Simulation summary

- V2Cl5F (Fdd2): PBE, unrelaxed mean altermagnetic splitting in PBE 0.020 eV, largest altermagnetic splitting in PBE 0.06 eV, largest site moment in PBE 1.50 μB
- FeIrSbO6 (P-42_1m): PBE, unrelaxed mean altermagnetic splitting in PBE 0.091 eV, largest altermagnetic splitting in PBE 0.39 eV, spin polarisation of a current along its best direction in PBE 11 %, largest site moment in PBE 3.55 μB
- LiMnO2 (I4_1/a): PBE, unrelaxed mean altermagnetic splitting in PBE 0.115 eV, largest altermagnetic splitting in PBE 0.33 eV, largest site moment in PBE 3.04 μB